DFT results

| formula | symmetry | functional | remark | result |
|---|---|---|---|---|
| CaBi2O6 | P-31m | DFT-HSE06 | doubtful: two programs disagree under PBEsol | theoretical smallest direct gap 3.021 eV |
| tetragonal FeCo2Ni | I-4m2, tetragonal | DFT-PBEsol | - | lattice constant a 3.492 Å; lattice constant c 6.929 Å; density 9.135 g/cm³; mean distance to the nearest neighbour 2.460 Å; shortest distance from Ni to its first shell of neighbours 2.460 Å; longest distance from Ni to its first shell of neighbours 2.469 Å |